DFT results

gas-phase dissociative electron attachment e⁻ + Ir(Me-amd)(C2H4)2 → Ir(C2H4)2⁻ + Me-amd, Me-amd: N,N'-dimethylacetamidinato / r2SCAN-D4//ωB97X-D3(BJ) (remark: not checked against measurements) / thermochemical threshold energy at 0 K 2.56 eV
amorphous InGaZnO4 (cooled at 270 K/ps), O atom (bonded to 2 In and 2 Zn; to 3 In and 1 Zn without the defect; 3.48 Å from the defect) at interstitial H (charge -1; as a hydroxyl; nearest metals Zn at 2.6 Å, Zn at 2.7 Å, Zn at 2.8 Å, In at 2.9 Å and In at 3.3 Å) / LAK on r2SCAN geometries (remark: such values missed their lab check; a learned potential made the glass; metals trap two of the electrons, and in HSE06 such forms are almost never as stable as charge +1; includes a lasting rearrangement of the glass) / quadrupole coupling C_Q of ¹⁷O -2.32 MHz
ScF3(100) at its fivefold site, ligand transfer F* + BCl3 → Cl* + BFCl2, which hands Cl to a top Sc atom (originally bonded to 5 F), 1.62 nm² cell / ωB97M-V//r2SCAN+rVV10 (remark: r2SCAN+rVV10 missed its lab check on barriers; a higher saddle may lie on the way; a lower path may exist) / activation barrier (from the adsorbed state) 0.28 eV / overall barrier (largest rise from any state to a later one, desorption included) 1.30 eV
a-InGaZnO (In:Ga:Zn = 1:1:4), Zn atom (with a share of the trapped electrons; neighbours O at 2.01, 2.02 and 2.04 Å; nearest metal Zn at 2.55 Å; 1.87 Å from the defect) at an O vacancy (charge 0; the missing O was bonded to 4 Zn; nearest metals Zn at 1.7 Å, Zn at 1.9 Å, Zn at 1.9 Å, Zn at 3.0 Å and In at 3.4 Å) / r2SCAN ΔSCF (remark: not checked against measurements; a learned potential made the glass) / core-level Zn 2p binding-energy shift (relative to its element's mean in the defect-free film) -0.11 eV
gas-phase protolysis MoH2Cp2 + HI → MoHCp2I + H2 / ωB97M-V//ωB97X-D3(BJ) (remark: this method missed its lab check on activation energies) / activation enthalpy at 298 K (from separated reactants, singlet path) 71.7 kJ/mol
amorphous Ta2N with one Ta atom replaced by Na, mean across local environments, one per site / PBEsol on r2SCAN geometries (remark: not checked against measurements; a learned potential made the glass) / substitution energy (against bulk Na and bulk Ta) 2.20 eV
aqueous [Cu(C2H7O7P2)(H2O)4]⁺, octahedral, doublet, ligand bound by 1 alcohol OH and 1 phosphoryl O, protonated at coordinated alcohol O and phosphoryl O ×3; ligand, in any protonation state: 1-hydroxyethane-1,1-diphosphonate / B3LYP-D4/C-PCM with no outer waters / bond length from Cu to the ligand's phosphoryl O 1.971 Å / bond length from Cu to the ligand's alcohol OH 2.494 Å / shortest bond length from Cu to water 2.015 Å / longest bond length from Cu to water 2.299 Å
amorphous Al2O3 surface with 7.2 OH groups per nm² after chemisorption of Mo(C6H6)2 as Mo(C6H6)* with elimination of C6H6, reaction Mo(C6H6)* + H2 → MoH(C6H6·H)*, at a gas pressure of 10 Pa, in a 1.11 nm² simulation cell / transition-state theory on rev-vdW-DF2//r2SCAN+rVV10 (remark: not checked against measurements; a lower path may exist; one patch of a glass that a learned potential made; the precursor's own reaction is doubtful; the slab has a lower form; with estimated vibrations) / log10 of the rate constant of the reaction from the adsorbed state in s⁻¹ (250 °C) 2.7
an isolated pair of neutral Fe and Tc atoms, lowest electronic state found, spin-unrestricted / scalar-relativistic LDA (remark: unlike r2SCAN's) / net number of unpaired spins (1.3 Å apart) 1 / net number of unpaired spins (1.6 Å apart) 1 / net number of unpaired spins (2 Å apart) 5
W-O bond breaking by OH⁻(aq) in WO3 modeled as a WO2(OH)-OWO2OH cluster, hydrolytic pathway, 1 M etchant, 6 added explicit waters / r2SCAN-D4/SMD//B3LYP-D4 (remark: this method missed its lab check; the metal has fewer neighbors than in many solids, so may react far more easily than its film; the metal may hold too few waters; ωB97M-V's barriers on metals are below measured ones; forms with a further bridge, which can be much lower, were left out) / Gibbs energy barrier at 25 °C (largest rise from the reactants or any minimum reached first) 15.5 kJ/mol / log10 of the Eyring rate per bond in s⁻¹ (25 °C, 1 mol/L of etchant) 10.1
silylation channel of the gas-phase SiH2Cl2 + Si2H6 reaction leading to SiH3SiHCl2 + SiH4 / PBE0-D3(BJ)//ωB97X-D3(BJ) (remark: not checked against measurements) / reaction enthalpy at 298 K 0.3 kJ/mol
Ag at the coincidence interface of Cu(111) with Al-terminated α-Al2O3(0001), substituting on the most compressed Cu site, one solute atom per 0.72 nm², matched at 13:4 surface cells, rotated by 13.9°, Al2O3 strained by -4.2% and -4.2% / DFT-r2SCAN (remark: not checked against measurements; an idealized interface, with no sites tried inside the Al2O3; the cell's two interfaces act on each other across the thin layer) / segregation energy from a substitutional site in bulk Cu (negative if bound) 0.29 eV